{"compound": "NaGdSe2", "space_group": "R-3m", "system": "-0.8% equibiaxial strain in (0001)", "method": "DFT-PBEsol", "net magnetic moment μ [μB/atom]": 1.75}
{"compound": "LaTeCl", "space_group": "P4/nmm", "method": "DFT-PBEsol", "mean atomic volume [Å³/atom]": 27.4}